Simulation summary

Cs3LaDy2Se6 in No. 12 was studied in r2SCAN+rVV10 (remark: 4f levels left out), where its energy above hull equals 8 meV/atom and its density equals 5.59 g/cm³. MgPt6Ge in No. 123 was studied in r2SCAN meta-GGA, where its volume equals 15 Å³/atom. C4H9CuNO3 in No. 14 was studied in r2SCAN+rVV10, where its shear modulus equals 8.2 GPa, its Young's modulus equals 21.6 GPa, its Poisson ratio equals 0.32, its density equals 2.07 g/cm³, its hydrostatic bulk modulus equals 18.0 GPa and its universal anisotropy index equals 1.6. Within r2SCAN meta-GGA, Y4AuS3 in Cmmm is found to have a width of hyperbolic range of 0.00 eV and a mean interband ε2 from 800 to 2500 nm of 24. Fe3CoPt12 in No. 123 was studied in r2SCAN meta-GGA, where its magnetic moment equals 0.0 μB/atom. Within HSE06 hybrid DFT, K3AuH2 in No. 11 is found to have a calculated least direct gap of 3.03 eV, a calculated band gap with spin-orbit coupling of 2.86 eV and a calculated least direct gap with spin-orbit coupling of 2.94 eV. Tl5IBr4 in No. 139 was studied in r2SCAN+rVV10 shifted to the HSE06 gap, where its refractive index at long wavelengths equals 2.26, its electronic permittivity equals 5.09, its refractive index at 589 nm equals 2.41, its birefringence at long wavelengths equals 0.005, its birefringence at 589 nm equals 0.009 and its onset of direct absorption at 1 per μm equals 2.83 eV. Experimentally, Tl5IBr4 (phase not stated) has a refractive index of 2.468 (at 589 nm). In6GaSn2 in No. 12 was studied in r2SCAN meta-GGA, where its states at Fermi level with spin-orbit coupling equals 0.39 per eV per atom.